Compound & Method & E$_{form}$ [eV per atom] \\
\hline
D0a Ni$_3$Mo & GAM & -0.01 \\